DFT results

amorphous In-Ga-O with In:Ga = 1:2, O atom (bonded to 2 In and 1 Ga; 2.55 Å from the defect) at interstitial H (charge -1; as H on metal; nearest metals Ga at 1.5 Å, Ga at 2.1 Å, In at 2.8 Å, Ga at 2.8 Å and In at 2.9 Å) by HSE06 on r2SCAN geometries (remark: such values missed their lab check; a learned potential made the glass; usually not the lowest form at this charge) => electric quadrupole coupling constant C_Q of the O-17 nucleus 5.72 MHz
amorphous SiO2 with 4.1 OH per nm², etch step (*O)2Si(OH)2 + H2O(g) + H2O(g) → (*O)Si(OH)3 + *OH + H2O(g) (H2O breaking the Si-O back bond, with a second H2O as the proton's relay; once the site has reacted with 1 H2O), at the Si that starts bonded to O at 1.62, O at 1.63, O at 1.63 and O at 1.64 Å, whose 1.63 Å bond breaks, 1.45 nm² cell by r2SCAN+rVV10 (remark: one patch of a glass that a learned potential made; one site of one small amorphous model; the surface is metastable, as it has a lower form) => top of the slab's occupied states relative to vacuum at the end of the step, with any evolved gas removed -7.85 eV, vacuum-referenced energy of the slab's lowest unoccupied state after reaction and desorption of any volatile product -1.73 eV, outward surface dipole change per cell from before to after the step, with any gas-phase product removed 0.15 e Å
ordered Hf0.5Zr0.5O2 (space group Pc), C(O)-F(O) complex, ordered alloy, ground-state structure in each charge state by DD-r2SCAN (remark: not checked against measurements) => minimum principal component of the elastic dipole tensor, charge state -1, Fermi level at the valence band maximum (positive for expansion) 3.1 eV, intermediate principal component of the defect elastic dipole in charge state -1, Fermi energy at the valence-band maximum, positive for a defect that expands the host 12.7 eV, largest eigenvalue of the defect force-dipole tensor at charge -1, with the Fermi level at the valence band edge (positive when the defect expands the lattice) 15.3 eV
clean (111) facet of Cu, reaction EtI → C2H4I* + H* (by C-H scission; EtI = iodoethane), at a gas pressure of 10 Pa, in a 0.88 nm² simulation cell by transition-state theory on rev-vdW-DF2//r2SCAN+rVV10 (remark: this method missed its lab check on sticking probabilities; a lower path may exist; assumes that the H is carried off; with estimated vibrations) => log10 of net reaction events per site per second at 150 °C, disregarding competing reactions -8.5, log10 of net reaction events per site per second at 250 °C, disregarding competing reactions -6.6, log10 of net reaction events per site per second at 350 °C, disregarding competing reactions -5.2, log10 of net reaction events per site per second at 450 °C, disregarding competing reactions -4.2
one Al adatom on bare c-TaN(100) (distorted) by transition-state theory on r2SCAN+rVV10 with rev-vdW-DF2's prefactor (remark: this method missed its lab check on barriers; the slab's magnetism may be an artefact; a soft, vacancy-free slab, unlike the real crystal) => Γ_hop per path in the easiest direction at 25 °C 0.085 s⁻¹, Γ_hop per path in the easiest direction at 100 °C 47 s⁻¹, Γ_hop per path in the easiest direction at 250 °C 62000 s⁻¹, Γ_hop per path in the easiest direction at 400 °C 3.4e+06 s⁻¹
AlN(10-10), with one NH2 on each top Al and one H on each top N, Al atom (in CH5AlN; bonded to N and C, and to 2 N of the surface) of the adsorbed product of the step N-AlMe2* + NH3 → N-AlMe(NH2)* + CH4 (earlier: AlMe3 monomer binds at N-H and loses Me as CH4), coverage 1.08 per nm² by r2SCAN ΔSCF on r2SCAN+rVV10 geometries (remark: its lab check passed, but had no case like this; its calibration, in a metal, may not carry over; the product may have lower forms) => Al 2p3/2 core-electron binding energy (CEBE) from the adsorbate-free substrate's vacuum level on a scale anchored to one measured line 77.34 eV
HNEtMe adsorbed on bare monoclinic ZrO2(-111), coverage 0.75 per nm², intact by HSE06-D3//r2SCAN+rVV10 => adsorption energy (negative if bound) -1.62 eV
breakdown of CHNH2 already adsorbed on molybdenum (110) into NH2* and CH* by optB88-vdW//rev-vdW-DF2 (remark: not checked against measurements) => reaction energy with each species adsorbed separately -1.38 eV
β-LiSn, structure optimized with r2SCAN by r2SCAN => Sharvin conductance per unit area through the (001) plane 0.377 ×10¹⁵ S/m², Sharvin conductance per unit area through the (100) plane 0.369 ×10¹⁵ S/m², Sharvin conductance per unit area through the (110) plane 0.390 ×10¹⁵ S/m², Sharvin conductance per unit area through the (101) plane 0.371 ×10¹⁵ S/m², Sharvin conductance per unit area through the (111) plane 0.390 ×10¹⁵ S/m²
uncovered (111) face of rhodium, O atom (bonded to H and O, and to Rh of the surface) of intact adsorbed H2O2, adsorbed at an areal density of 1.01/nm² by PBEsol ΔSCF on r2SCAN+rVV10 geometries (remark: not checked against measurements; at best metastable, as a reacted form is lower) => ΔBE(O 1s) vs. O bonded to H and O in H2O2(g), adsorbate-free work function added -2.64 eV
N at the (20-21)[1-210] symmetric tilt grain boundary in hcp Ru, interstitial, 1.39 solute atoms per nm² by PBEsol + Landauer transport (remark: the same calculation in r2SCAN missed its lab check on pure metals' clean boundaries; may not be converged) => ΔγGB (specific resistance change from the clean GB) 0.020 fΩ m², area-specific resistance 0.492 fΩ m², mean reflection coefficient for electrons 42.3 %, area-normalized Landauer conductance 0.8611 ×10¹⁵ S/m²
a 5-atom Rh cluster on bare MgO(100), lowest flat-lying form by r2SCAN+rVV10 (remark: the flat form isn't level) => closest Rh···Rh contact within the cluster 2.40 Å, distance to the nearest surface O atom 2.10 Å, qB(cluster) -0.64 e, ms of the cluster (Hirshfeld, net) 6.7 μ_B, adhesion energy relative to the free cluster frozen in its supported geometry (positive = bound) 4.07 eV
Ga2O3 in the amorphous state, O atom (bonded to 3 Ga; 4.00 Å from the defect) at an O vacancy holding one H (charge -1; as H on metal; the missing O was bonded to 3 Ga; nearest metals Ga at 1.6 Å, Ga at 1.9 Å, Ga at 2.4 Å, Ga at 3.2 Å and Ga at 3.5 Å) by r2SCAN (remark: not checked against measurements; a learned potential made the glass; metals trap two of the electrons, and in HSE06 such forms are almost never as stable as charge +1; without the cell's charged background, about 0.2 eV higher per unit of positive charge; with the core hole its sign may differ) => initial-state ΔBE(O 1s) vs. the O mean in the defect-free film 0.02 eV, initial-state O 1s core-level shift (CLS) from the same atom's binding energy in the pristine structure -0.21 eV
a-InGaZnO4 (cooling rate 270 K/ps), Zn atom (bonded to 4 O at 1.94 to 2.04 Å), pristine, quenched model 5 by LAK on r2SCAN geometries (remark: such values missed their lab check; a learned potential made the glass) => ⁶⁷Zn quadrupole coupling constant (C_Q) 26.7 MHz
Ir(111), with a quarter layer of O in fcc hollows (2×2), surface Ir atom (bonded to 9 Ir, and to F of the adsorbate; 1.2 Å below the adsorbate-free surface's top heavy atom; one of 2 alike) beside intact adsorbed MoF6, coverage 0.98 per nm² by RPBE ΔSCF on r2SCAN+rVV10 geometries (remark: its lab check passed, but had no case like this; partly dissociated, with a bond stretched by over 18%; a bond of the surface opens) => iridium 4f7/2 electron binding energy below the Fermi level after calibration against a single experimental peak 60.66 eV, Ir 4f7/2 chemical shift referenced to the substrate's own Ir 4f7/2 line -0.15 eV
gas-phase ligand exchange Cu(Me-amd) + SiH3N(CH3)2 → Cu(N(CH3)2) + SiH3N(C(CH3)(NCH3))(CH3), Me-amd: N,N'-dimethylacetamidinate by transition-state theory with Eckart tunneling on ωB97M-V//ωB97X-D3(BJ) (remark: not checked against measurements; in ωB97M-V at 300 °C it's limited by the products' separation, so only an upper bound; overstated, as the saddle lies below the reactants) => log10 of the high-pressure-limit rate constant (cm³ molecule⁻¹ s⁻¹) at 100 °C -20.2, log10 of the high-pressure-limit rate constant (cm³ molecule⁻¹ s⁻¹) at 200 °C -18.0, log10 of the high-pressure-limit rate constant (cm³ molecule⁻¹ s⁻¹) at 300 °C -16.5, log10 of the high-pressure-limit rate constant (cm³ molecule⁻¹ s⁻¹) at 400 °C -15.5
Pca2₁ Hf0.5Zr0.5O2 with In on 6.25% and Ta on 6.25% of the cation sites, zero external stress, one Hf14Zr14In2Ta2O64 SQS supercell, one domain, index 1 for the long axis and 3 for the polar axis, pointing along P relative to fluorite by LDA (remark: not checked against measurements) => piezoelectric tensor element e33 -1.62 C/m2, piezoelectric tensor element e31 -1.48 C/m2, piezoelectric tensor element e32 -1.48 C/m2, piezoelectric tensor element e15 -0.19 C/m2, piezoelectric tensor element e24 0.73 C/m2
the gas-phase abstraction Al(CH3)3 + OH → Al(CH2)(CH3)2 + H2O by ωB97X-D3(BJ) => partial atomic charge (Hirshfeld) on Al in product 1 0.56 e, d(O–H) of the new bond in the second product 0.96 Å, Mayer bond order between the newly bonded O and H atoms in the second product 1.00, Hirshfeld charge of the oxygen atom in the second product -0.33 e
H2O adsorbed on Al-terminated Al3Ta(110) by optB88-vdW//rev-vdW-DF2 (remark: the same calculation in rev-vdW-DF2 missed its lab check) => adsorption energy E_ads (negative = bound) -0.55 eV
gas-phase dissociative ionization e⁻ + TaCl5(PMe3) → TaCl4(PMe3)⁺ + Cl + 2 e⁻ by r2SCAN-D4//ωB97X-D3(BJ) (remark: not checked against measurements) => thermodynamic threshold energy at 0 K 10.12 eV
amorphous In-Ga-Zn oxide (In:Ga:Zn = 1:2:1), O atom (neighbours Ga at 1.85 Å (which has 4 O), Ga at 1.99 Å (5 O), In at 2.24 Å (6 O), In at 2.47 Å (6 O); 2.54 Å from the defect) at an O vacancy (charge +2; the missing O was bonded to 1 In and 2 Ga; nearest metals Ga at 2.1 Å, In at 2.4 Å, Ga at 2.5 Å, Ga at 3.2 Å and Ga at 3.4 Å), 1 eV broadening, energy scale calibrated to ZnO's measured peak by r2SCAN with half a core hole (remark: not checked against measurements; a learned potential made the glass) => cross section at the 1st of 3 maxima in the O K-edge NEXAFS spectrum 1.20 Mb, σ_peak (O K-edge, 2nd of 3 peaks) 0.94 Mb, maximum cross-section of the 3rd of 3 peaks in the O K-edge absorption spectrum 0.40 Mb
aqueous-phase reaction [Cu(NH3)4(H2O)2]²⁺ + NH3 → [Cu(NH3)5]²⁺ + 2 H2O by PBE0-D3(BJ)/SMD//B3LYP-D4 with no outer waters (remark: the same calculation in ωB97M-V/SMD missed its lab check; the method's mean absolute error on like measurements is 8.8 log units) => log10 K_assoc at T = 25 °C 3.4
C (space group Fd-3m), O on C's site next to O on C's site, in its lowest form at each charge by HSE06 => formation enthalpy change ΔHf of the defect (q = +2, EF = E_VBM) at -1.5% hydrostatic volumetric strain 119 meV, formation enthalpy change ΔHf of the defect (q = +2, EF = E_VBM) at +1.5% hydrostatic volumetric strain -119 meV, strain-induced change in formation energy of the defect in charge state +2 with the Fermi level at the valence band maximum, most favourable orientation, (001) biaxial strain of -2% 534 meV, strain-induced change in formation energy of the defect in charge state +2 with the Fermi level at the valence band maximum, most favourable orientation, (001) biaxial strain of +2% 194 meV, ΔE_form (-1% strain, uniaxial stress ∥ [110], q = +2, EF at VBM, most stable orientation) 67 meV, ΔE_form (+1% strain, uniaxial stress ∥ [110], q = +2, EF at VBM, most stable orientation) -48 meV
Si-I, Fe(i)-H(i) complex, N↑ − N↓ equivalent to 2 μB at q = +1 and 3 μB at q = 0, higher-lying local minimum at q = 0 by DD-r2SCAN => mass-weighted structural difference ΔQ = (Σ mi ΔR_i²)^½ between charge states +1 and 0 2.41 amu^½ Å, largest shift in atomic position between the relaxed +1 and 0 charge states 0.74 Å
CF2CFO + F⁻ channel of DEA to gaseous CF3COF, parent molecule: trifluoroacetyl fluoride by ωB97M-V//ωB97X-D3(BJ) (remark: not checked against measurements) => thermodynamic threshold energy at 0 K 1.59 eV
regular Si-Si bond near the nitrided SiO2/Si(001) interface, 1.2 Å into the Si from interface 1, total charge 0, reaction: Si-Si + HF → Si-F + H-Si by HISS (remark: one path at one site in one model; not checked against measurements) => forward reaction barrier 1.80 eV, backward barrier 1.99 eV, total-energy change from initial to final state -0.19 eV
Langmuir–Hinshelwood reaction Pt(CH3)2* + H* → Pt(CH3)* + CH4* on the Si termination of PtSi(011) (axis convention b < a < c) by harmonic transition-state theory on r2SCAN+rVV10//rev-vdW-DF2 (remark: the same calculation in rev-vdW-DF2 missed its lab check on barriers; a pose with a barely broken bond is lower; a much lower path may exist) => log10 of the forward reaction rate per site in s⁻¹ at unit coverages and 200 °C -1.7, log10 of the forward reaction rate per site in s⁻¹ at unit coverages and 300 °C 0.9, log10 of the forward reaction rate per site in s⁻¹ at unit coverages and 400 °C 2.7
vacant O site near the interface of (001)-oriented monoclinic HfO2 on amorphous SiO2, 5.9 Å into the monoclinic HfO2 from interface 1, total charge 0, reaction: among the atoms of the O vacancy + H2, a step that breaks Hf-H, Hf-H and Hf-H and forms Hf-H and Hf-H by RPBE (remark: one path at one site in one model; not checked against measurements) => total-energy change from initial to final state 0.05 eV
bare m-HfO2(001) surface, Cl atom (bonded to Hf of the surface; accepting an H bond from O) of reacted HCl (split into Cl (on Hf) and H (on O)), adsorbed at an areal density of 0.95/nm² by r2SCAN+rVV10 (remark: the surface is metastable, as it has a lower form; other products may be lower) => Cl–Hf bond length to the surface 2.41 Å, r(H···A) as hydrogen-bond acceptor from O–H 2.40 Å, Δz above the uppermost heavy atom of the adsorbate-free surface 0.9 Å
the gas-phase ion-pair formation e⁻ + CH2FCF2 → CF2⁻ + CH2F⁺ + e⁻, parent molecule: 1,1,2-trifluoroethyl radical by ωB97M-V//ωB97X-D3(BJ) (remark: not checked against measurements) => thermodynamic threshold energy at 0 K 11.13 eV
WC (space group P-6m2), interstitial Co diffusion by r2SCAN => Bader charge on Co at the saddle point -0.21 e, m_Co at the TS 0.76 μ_B, relaxation volume at the saddle point 12.8 Å³, minimum Co-C distance at the transition state 1.90 Å, minimum Co-W distance at the transition state 2.23 Å
HfO2 (Pca2₁) doped with Ce at 18.8% of the cation sublattice, zero stress, single Hf26Ce6O64 SQS, homogeneous polarization switching via the tetragonal phase by HSE06 on r2SCAN+rVV10 geometries (remark: not checked against measurements) => switching barrier Eb 39.0 meV per formula unit